Simulation summary

- Mg_6 on H-terminated Si(100)-(2×1), one H per dimer atom, lowest in energy among the flat-lying isomers: r²SCAN+rVV10 (remark: a lower flat form between the capping groups may have been missed) shortest Mg-Mg bond length in the cluster 3.15 Å, distance to the nearest surface H atom 2.54 Å, cluster net charge from Bader analysis 0.84 e, net Hirshfeld spin moment of the cluster 0.0 μB, cluster–substrate binding energy excluding the relaxation of the detached cluster (positive = bound) 1.36 eV